DFT results

G0W0 with spin-orbit coupling run on BaZn₂O₃ [Cmc2₁] finished: calculated band gap = 4.01 eV
HSE06 run on calcium tantalum oxynitride (CaTaO₂N) [Pna2₁] finished: calculated band gap = 3.11 eV [experiment: CaTaO2N (Pnma): optical gap = 2.48 eV (powder, 298 K, approximate absorption onset, UV-Vis reflectance)]